Within r²SCAN, an additional Cl atom in a-Ta₇₅Si₂₅ (in one cell, at the highest saddle of the easiest endless path, with nearby atoms Ta 2.33, Ta 2.34, Ta 2.40, Ta 2.41, Ta 2.95 Å away, without zero-point energy) (remark: not checked against measurements; a most stable site has a host atom moved to another place, and a lower one may have been missed; for H in metallic glasses such barriers are mostly above the measured ones; a learned potential made the glass) is found to have an activation barrier for diffusion of 2.19 eV.

Within r²SCAN, an additional O atom in a-Ni₅₅W₄₅ (single supercell, highest saddle of the minimax percolating path, d(Ni) = 1.85 Å, d(W) = 2.01, 2.10, 2.25 Å, ZPE-uncorrected) (remark: not checked against measurements; the glass itself settled at a site, which makes this unsure; a cell of the glass isn't fully settled; the settled glass's own saddles weren't calculated, which makes the barrier unsure; a most stable site has a host atom moved to another place, and a lower one may have been missed; for H in metallic glasses such barriers are mostly above the measured ones; a learned potential made the glass) is found to have an activation barrier for diffusion of 2.12 eV.

an additional Cl atom in a-Ta₄N (no ZPVE, mean of per-cell values) was studied in PBEsol on rescaled r²SCAN geometries (remark: not checked against measurements; a most stable site has a host atom moved to another place, and a lower one may have been missed; for H in metallic glasses such barriers are mostly above the measured ones; a learned potential made the glass), where its activation barrier for diffusion equals 2.70 eV.

Within r²SCAN, an additional H atom in a-TaC (no ZPVE, mean of per-cell values) (remark: not checked against measurements; the glass itself settled at a site, which makes this unsure; for H in metallic glasses such barriers are mostly above the measured ones; a learned potential made the glass) is found to have an activation barrier for diffusion of 1.59 eV.

an additional Cl atom in a-Mo₂C (in one cell, at the highest saddle of the easiest endless path, with nearby atoms Mo 2.34, Mo 2.39, Mo 2.39, Mo 2.53, C 2.64, Mo 2.87 Å away, without zero-point energy) was studied in r²SCAN (remark: not checked against measurements; the glass itself settled at a site, which makes this unsure; a site's energy may be too low, if the glass itself settled; a most stable site has a host atom moved to another place, and a lower one may have been missed; an unconverged hop may be higher; for H in metallic glasses such barriers are mostly above the measured ones; a learned potential made the glass), where its activation barrier for diffusion equals 3.22 eV.

Within RPBE on rescaled r²SCAN geometries, an additional O atom in a-ZrB₂ (no ZPVE, mean of per-cell values) (remark: not checked against measurements; a most stable site has a host atom moved to another place, and a lower one may have been missed; a cell of the glass isn't fully settled; the settled glass's own saddles weren't calculated, which makes the barrier unsure; for H in metallic glasses such barriers are mostly above the measured ones; a learned potential made the glass) is found to have an activation barrier for diffusion of 2.56 eV.

an extra F atom in amorphous Ta50C25N25 (in one cell, at the highest saddle of the easiest endless path, with nearby atoms Ta 2.10, Ta 2.16, N 2.23, N 2.25, Ta 2.40, Ta 2.57 Å away, without zero-point energy) was studied in PBEsol on rescaled r²SCAN geometries (remark: not checked against measurements; a site's energy may be too low, if the glass itself settled; a most stable site has a host atom moved to another place, and a lower one may have been missed; an unconverged hop may be higher; for H in metallic glasses such barriers are mostly above the measured ones; a learned potential made the glass), where its activation barrier for diffusion equals 3.45 eV.

an additional C atom in a-Mo₂C (no ZPVE, mean of per-cell values) was studied in r²SCAN (remark: not checked against measurements; a most stable site has a host atom moved to another place, and a lower one may have been missed; exchange with the host's own atoms wasn't searched, and may be easier; for H in metallic glasses such barriers are mostly above the measured ones; a learned potential made the glass), where its activation barrier for diffusion equals 2.70 eV.

Within PBEsol on rescaled r²SCAN geometries, an additional Ar atom in a-TiSi (no ZPVE, mean of per-cell values) (remark: not checked against measurements; a site's energy may be too low, if the glass itself settled; a most stable site has a host atom moved to another place, and a lower one may have been missed; the chain of hops may not join up in DFT; for H in metallic glasses such barriers are mostly above the measured ones; a learned potential made the glass) is found to have an activation barrier for diffusion of 2.65 eV.

Within PBEsol on rescaled r²SCAN geometries, an additional O atom in a-Ru₄₆W₂₈N₂₆ (no ZPVE, mean of per-cell values) (remark: not checked against measurements; the glass itself settled at a site, which makes this unsure; a most stable site has a host atom moved to another place, and a lower one may have been missed; leaves out a cell with no converged saddle; for H in metallic glasses such barriers are mostly above the measured ones; a learned potential made the glass) is found to have an activation barrier for diffusion of 2.24 eV.

Within r²SCAN, an additional He atom in a-Ti₃₇Al₂₇C₃₆ (no ZPVE, mean of per-cell values) (remark: not checked against measurements; a site's energy may be too low, if the glass itself settled; a cell of the glass isn't fully settled; the settled glass's own saddles weren't calculated, which makes the barrier unsure; a most stable site has a host atom moved to another place, and a lower one may have been missed; for H in metallic glasses such barriers are mostly above the measured ones; a learned potential made the glass) is found to have an activation barrier for diffusion of 1.42 eV.